First-principles data

## Ba2TiSiP4 [I-42d]
r2SCAN meta-GGA results
enthalpy of formation: -0.9 eV/atom

## MnScMoO4 (manganese scandium molybdenum oxide) [Imma]
r2SCAN+U results
enthalpy of formation: -2.7 eV/atom

## Ba2InF7 (barium indium fluoride) [C2/c]
r2SCAN meta-GGA results
magnetization M: 0.0 Bohr magnetons per atom

## NaSi2N3 [Cmc21]
diffusion Monte Carlo on cohesion (with LDA's fixed nodes, against r2SCAN) results
change in cohesive energy on going from DFT to diffusion QMC: 0.04 eV/atom

## InTa2N2 (indium tantalum nitride) [Amm2]
r2SCAN meta-GGA results
enthalpy of formation: -1.0 eV/atom

## Mg2(SO4)S [P212121]
r2SCAN+rVV10 results
enthalpy of formation: -2.0 eV/atom

## B2 Be1 N4 Si1 [Pc]
r2SCAN meta-GGA results
V/N: 7 Å³ per atom

## TaMoO4 (tantalum molybdenum oxide) [Cmmm]
r2SCAN meta-GGA results
bulk elastic modulus: 233 GPa